| compound | case | theory | result |
|---|---|---|---|
| gaseous TiEt4⁻ | doublet, anion of: tetraethyltitanium | ωB97X-D3(BJ) | Ti Hirshfeld charge 0.39 e; Hirshfeld partial charge of each Et group -0.35 e; Hirshfeld atomic spin population of titanium 0.91; Hirshfeld spin population on each ethyl ligand 0.02 |
| cluster of 5 Mg atoms on Ag(111) | most stable flat-lying geometry | r2SCAN+rVV10 | d_min(Mg-Mg) in the cluster 3.08 Å; shortest bond length to surface Ag 2.66 Å; cluster charge by Bader (QTAIM) partitioning 4.35 e; net Hirshfeld spin moment of the cluster 0.0 μ_B; adhesion energy from a single-point free-cluster reference at the supported geometry (positive if bound) 7.21 eV |